Simulation summary

trigonal KY₂PTe₂ in P3̄m1 by r2SCAN+rVV10 => K_0 46 GPa
orthorhombic CoSn intermetallic in Pnma by r2SCAN meta-GGA => atomic volume 17 A^3/atom